WC predicts that WMo (No. 67) (+2% biaxial strain in the (010) plane, other dimensions held) has a N(E) within ~0.2 eV of EF of 0.577 states/eV per atom and a mean magnitude of the group velocity on the Fermi surface of 6.936 10⁵ m/s.

LDA gives half-Heusler ErNiSb (F-43m) (-2.25% biaxial strain in the (001) plane, other dimensions held) a mean magnitude of the group velocity on the Fermi surface of 0.430 10⁵ m/s, a spin polarization near the Fermi level of -93.94 % and a largest single-site spin moment (m_max) of 2.595 Bohr magnetons.